{"compound": "Nb6PtAg", "space_group": "Pm-3", "method": "AM05", "electronic DOS in a window of about ±0.4 eV centered on the Fermi energy [states/eV per atom]": 1.073}
{"compound": "A15 Mo3Sn", "space_group": "Pm-3n", "system": "substitutional Ta impurity at the Sn site (Ta_{Sn}), 1 out of 8", "method": "PBEsol", "electronic DOS in a window of about ±0.4 eV centered on the Fermi energy [states/eV per atom]": 0.613}